KCuZnTiSe3S in Ama2; DFT-r2SCAN; formation energy -1.08 eV per atom
Ba3GeO in R-3; r2SCAN+rVV10; formation energy -1.31 eV per atom
Zn(OH)F in P2_12_12_1; DFT-HSE06; formation energy -1.75 eV per atom
Ti2PN in P6_3/mmc; DFT-r2SCAN; formation energy -1.57 eV per atom